First-principles data

Y4TaN5 [I4] / r2SCAN / mean Bader basin volume (Y) 13.0 Å³ / mean Bader basin volume (Ta) 11.8 Å³ / mean Bader basin volume (N) 14.6 Å³
ZrNi2B2 [I4/mmm] / r2SCAN / mean Bader basin volume (Zr) 11.6 Å³ / mean Bader basin volume (Ni) 10.7 Å³ / mean Bader basin volume (B) 9.2 Å³
Fr3NbF8 [I-42m] / r2SCAN / mean Bader basin volume (Fr) 40.1 Å³ / mean Bader basin volume (Nb) 8.1 Å³ / mean Bader basin volume (F) 14.5 Å³
PtGaO4 [I41md] / r2SCAN / mean Bader basin volume (Pt) 11.7 Å³ / mean Bader basin volume (Ga) 6.9 Å³ / mean Bader basin volume (O) 11.0 Å³